Calculated properties

Crystal; System; Theory; Position of the slab's highest occupied electronic level after the step and loss of any gaseous product (vacuum level set to zero) [eV]; Lowest unoccupied eigenvalue of the reacted slab, referenced to the vacuum level, with no gas-phase products present [eV]; Change in perpendicular dipole moment per cell from the starting surface to the end of the step (positive towards the vacuum, any evolved gas removed) [e Å]
α-cristobalite SiO2(101) with 4.9 single silanols per nm²; etch step (*O)3Si(CH3) + CF3(g) → (*O)3Si(CH2•) + CHF3(g) (CF3• taking H), 1.63 nm² cell; r²SCAN+rVV10; -6.39; -3.16; 0.00